Simulation summary

r²SCAN gives an O atom (bonded to 2 In and 1 Zn; 3.59 Å from the defect) at an O vacancy with one H 2.6 Å away (charge -1; as H on metal; the missing O was bonded to 2 In and 2 Zn; the metals nearest to the vacant site are In at 1.6 Å, In at 2.0 Å, Zn at 2.2 Å, Zn at 2.3 Å and Ga at 3.4 Å) in a-InGaZnO4 at a low density of 5.24 g/cm³ (remark: not checked against measurements; a learned potential made the glass; metals trap two of the electrons, and in HSE06 such forms are almost never as stable as charge +1; without the cell's charged background, about 0.2 eV higher per unit of positive charge; with the core hole its sign may differ) an initial-state O 1s core-level binding energy shift relative to the O average in the defect-free film of -1.05 eV and an initial-state O 1s core-level shift (CLS) from the same atom's binding energy in the pristine structure of -0.30 eV.
r²SCAN gives an O atom (bonded to 2 In and 2 Ga; 2.71 Å from the defect) at interstitial H (charge +1; as a hydroxyl; nearest metals In at 2.4 Å, In at 2.6 Å, Ga at 3.0 Å, In at 3.1 Å and In at 3.3 Å) in a-In–Ga–Zn–O with cation ratio In:Ga:Zn = 3:2:1 (remark: not checked against measurements; a learned potential made the glass; without the cell's charged background, about 0.2 eV higher per unit of positive charge; with the core hole its sign may differ) an initial-state O 1s core-level binding energy shift relative to the O average in the defect-free film of 0.37 eV and an initial-state O 1s core-level shift (CLS) from the same atom's binding energy in the pristine structure of -0.16 eV.